Computed values

HSE06 run on W₂Ru₅Co in Amm2, No. 38 finished: lowest optical phonon at the zone centre (negative if imaginary) = 101.5 cm⁻¹
revTPSS run on TaTi2Si2C5 in P3m1 (remark: doubtful: it includes the strain energy of another functional's geometry) finished: formation energy = -0.07 eV/atom
HSE06+BSE run on N (elemental nitrogen) in Immm, No. 71 finished: binding energy of the lowest direct exciton = 6.398 eV, energy of the lowest bright exciton = 7.638 eV, refractive index at 589 nm with excitons = 1.397 [observed: N2 (solid): refractive index 1.22 (at 488 nm, 60 K)]
r2SCAN run on ZnAu₂Ga in P6₃/mmc, No. 194 finished: volume = 17.4 Å³/atom
PBEsol run on Ti4MgSiC2 in P-6m2 finished: elastic constant C33 = 240.0 GPa, elastic constant C44 = 41.11 GPa, Poisson's ratio (Hill average) = 0.273, longitudinal speed of sound in a polycrystal = 7.412 km/s, transverse speed of sound in a polycrystal = 4.144 km/s, elastic Debye temperature = 571.9 K
optB88-vdW run on Sr6N2BiSb in Fm-3m (remark: doubtful: the gap is so narrow that the bands may be crossed or inverted) finished: computed band gap = 0.12 eV
rev-vdW-DF2 run on HgAlBr₄ in P1̄, No. 2 finished: formation energy = -1.12 eV/atom
SevenNet-l3i5 (machine-learned potential) run on Cu₂PtAl₃ in P4/mmm, No. 123 finished: formation energy = -0.49 eV/atom